First-principles data

compound; symmetry; theory; result
MgAl2Se2S2; R-3m; r2SCAN+rVV10; "density 3.19 g/cm³; energy above competing phases 3 meV/atom; cohesive energy 4.26 eV/atom"
VMo7S16 (vanadium molybdenum sulfide); P-6m2; r2SCAN+rVV10; "density 4.78 g/cm³; energy above competing phases 9 meV/atom; cohesive energy 5.00 eV/atom; states at Fermi level 0.17 per eV per atom"
Ti2MoAu intermetallic; Fm-3m; r2SCAN; "density 10.09 g/cm³; energy above competing phases 77 meV/atom; cohesive energy 4.90 eV/atom; states at Fermi level 0.98 per eV per atom"
Sr3Er2O5Cl2; I4/mmm; r2SCAN; "density 5.62 g/cm³; energy above competing phases 76 meV/atom"
La16Pd31HgB32C16; I-42m; r2SCAN; "density 8.01 g/cm³; energy above competing phases 49 meV/atom; cohesive energy 5.87 eV/atom; states at Fermi level 0.35 per eV per atom"
InGaO2 (indium gallium oxide); R32; r2SCAN+rVV10; "density 6.17 g/cm³; energy above competing phases 178 meV/atom; cohesive energy 4.41 eV/atom"
Hf2ReOs intermetallic; Fm-3m; r2SCAN; "density 17.72 g/cm³; cohesive energy 7.66 eV/atom; states at Fermi level 0.77 per eV per atom"
Li2Sr2Nb3O10 (lithium strontium niobium oxide); I4/mmm; r2SCAN+rVV10; "density 5.09 g/cm³; energy above competing phases 9 meV/atom; cohesive energy 6.32 eV/atom; states at Fermi level 0.19 per eV per atom"
GeSi15F64; P-43m; r2SCAN; "density 2.30 g/cm³; energy above competing phases 0 meV/atom; cohesive energy 4.92 eV/atom"
Ta5Sb4; I4/m; r2SCAN+rVV10; "density 12.35 g/cm³; energy above competing phases -28 meV/atom; cohesive energy 6.10 eV/atom; states at Fermi level 0.39 per eV per atom"
LaMoO4 (lanthanum molybdenum oxide); C2/c; r2SCAN; "density 6.01 g/cm³; energy above competing phases 33 meV/atom; cohesive energy 6.37 eV/atom"
Mg2HgCdS4; P-4m2; r2SCAN+rVV10; "density 4.27 g/cm³; energy above competing phases 44 meV/atom; cohesive energy 3.31 eV/atom"